At the PET-MAD-S 1.6 (machine-learned potential) level, cesium selenide (Cs2Se) (P63/mmc) shows a V/N of 41 Å³ per atom.
At the MACE-MPA-0 (machine-learned potential) level, strontium zirconium hafnium oxide (Sr2ZrHfO6) (Amm2) (initial space group Cm) shows a V/N of 15 Å³ per atom.